Computed values

We ran ωB97M-V//PBE0-D3(BJ) on the gas-phase reaction Ta(GeH3)Cl4 → TaCl4 + GeH3 (remark: not checked against measurements) and found that its Gibbs energy of reaction at 700 K and 1 bar is 49 kJ/mol.